Computed values

Formula  Method  Calculated bandgap [eV]  measured
zinc blende ZnO  r2SCAN+D3(BJ)  1.13  band gap = 3.27 eV (zinc blende)